Computed values

Task: estimate the r2SCAN meta-GGA result for cubic Cs4Na2Gd2H3F9 in Pm-3m.
Answer: K0 31 GPa

Q: What does r2SCAN meta-GGA give for the (01-18) face of rhombohedral Fe6CoGe in R-3m?
A: The work function φ is 4.74 eV.

Task: estimate the r2SCAN meta-GGA result for BiAs3O6 in Pc.
Answer: heat of formation -1.30 eV per atom

Q: What does r2SCAN+U give for rhombohedral LaBi8Fe7(BO3)16 in R-3?
A: The volume per atom is 11.1 Å³ per atom.

Q: What does r2SCAN meta-GGA give for SrRh3O6 in P21/m?
A: The rigidity modulus is 46 GPa and the elastic modulus (E) is 118 GPa.

Task: estimate the r2SCAN+U result for the (1 1 1) face of monoclinic CaNiSi2O6 in C2/c.
Answer: surface energy 1.20 J/m^2

Task: estimate the HSE06 hybrid DFT result for tetragonal ordered Cs0.5Rb0.5BaHfTaO6 in P-4m2.
Answer: computed smallest direct gap 4.31 eV

Task: estimate the r2SCAN meta-GGA result for rhombohedral MgNbO3 in R3c.
Answer: volume per atom 11.1 Å³ per atom

Q: What does r2SCAN meta-GGA give for tetragonal BiCu15CdZn8Ge7S32 in P-4?
A: The heat of formation is -0.55 eV per atom.

Task: estimate the HSEsol result for monoclinic Ag16Cd8RuSi7Se24S8 in Cm.
Answer: computed E_gap with SO coupling 1.16 eV, mass per unit volume 5.47 g cm⁻³ and energy above the convex hull of competing phases 69 meV per atom

Q: What does r2SCAN+U give for orthorhombic Ba2MoO5 in Pna2_1?
A: The K0 is 68 GPa.

Q: What does r2SCAN meta-GGA give for cubic Hf2CO in Fd-3m?
A: The total magnetic moment per atom is 0.00 μ_B/atom.

Task: estimate the HSE06 hybrid DFT result for AgCuBeSiTe4 in I-4.
Answer: volume per atom 26.7 Å³ per atom

Task: estimate the r2SCAN meta-GGA result for interstitial H in CoNi3 in P63/mmc.
Answer: single-atom hydrogen binding energy in the host -0.19 eV, ΔV on adding one H atom 2.2 Å^3, Δμ_tot of the cell upon incorporation of a single H atom -0.39 Bohr magnetons and decrease in total magnetic moment on adding one H atom 0.39 Bohr magnetons

Q: What does r2SCAN+U give for Ni4Nb2O9 in Pbcn?
A: The heat of formation is -2.07 eV per atom.

Q: What does r2SCAN+rVV10 give for the (0001) surface of WMoTe4 in P-6m2?
A: The surface energy is 0.19 J/m^2.

Task: estimate the HSE06 hybrid DFT result for monoclinic Sc2OSe2 in C2/m.
Answer: computed electronic band gap 1.97 eV

Task: estimate the HSE06 hybrid DFT result for tetragonal BaAu2O4 in I4_1/a.
Answer: computed smallest direct gap 3.12 eV

Task: estimate the band alignment (HSE06, as a correction to r2SCAN+rVV10) result for the (21-31) face of willemite-type zinc germanate (against: CdTe) (remark: about 0.3 eV less on a face of like energy).
Answer: E_CBM − E_CBM(CdTe) for the most stable facet in HSE06 -0.05 eV and minimum band offset relative to CdTe (HSE06) -0.05 eV

Task: estimate the r2SCAN meta-GGA result for the (1 1 0) face of tetragonal YAu2 in I4/mmm.
Answer: work function φ 3.76 eV

Task: estimate the r2SCAN+rVV10 result for the (0 1 0) face of monoclinic GdSb8(BF3)2(BF4)5F38 in Cm (remark: perhaps lowered by a distortion).
Answer: surface energy 0.21 J/m^2

Q: What does r2SCAN+rVV10 give for orthorhombic TaNF2 in Pnma?
A: The mass per unit volume is 7.55 g cm⁻³, the energy above the convex hull of competing phases is 88 meV per atom and the cohesive energy Ec is 6.26 eV per atom.

Q: What does r2SCAN+rVV10 give for orthorhombic KSc3O5 in Pnma?
A: The volume per atom is 13.6 Å³ per atom.

Task: estimate the r2SCAN meta-GGA result for trigonal Lu17Ga18ZrO53N in P3m1.
Answer: volume per atom 11.9 Å³ per atom

Task: estimate the GGA-PBEsol result for the (01-18) face of rhombohedral Li3Ni2 in R-3m.
Answer: work function φ 2.61 eV

Q: What does r2SCAN meta-GGA give for the (100) surface of GeSiS3 in P21/c?
A: The surface energy is 0.03 J/m^2.

Q: What does r2SCAN meta-GGA give for orthorhombic K3PtHS2O6Cl2 in Cmc2_1?
A: The mass per unit volume is 3.27 g cm⁻³, the energy above the convex hull of competing phases is 46 meV per atom and the cohesive energy Ec is 4.00 eV per atom.

Q: What does r2SCAN meta-GGA give for cubic Mg2VRh4Al in Fd-3m?
A: The rigidity modulus is 96 GPa and the elastic modulus (E) is 245 GPa.

Q: What does r2SCAN+rVV10 give for ScHfAsP in P63/mmc?
A: The rigidity modulus is 76 GPa and the elastic modulus (E) is 187 GPa.

Q: What does r2SCAN meta-GGA give for trigonal V4HgC2 in P-3m1?
A: The heat of formation is -0.42 eV per atom.

Q: What does HSE06 hybrid DFT give for Mg4Sb2O9 in P-3c1 (carriers: electrons)?
A: The smallest principal electron effective mass (HSE06) is 0.38 m_e, the HSE06 conduction-band effective mass in the heavy-mass direction is 0.38 m_e, the assured m*_DOS,e (HSE06) is 0.37 m_e, the n-type Fermi surface complexity factor Nv*K* from HSE06 is 1, the assured electron complexity factor (HSE06) is 1 and the min[E_CB2(k) − E_CB1(k)] for k near the CBM (HSE06) is 0.82 eV.

Q: What does r2SCAN meta-GGA give for Tl4TiO4 in I-4?
A: The volume per atom is 20.7 Å³ per atom.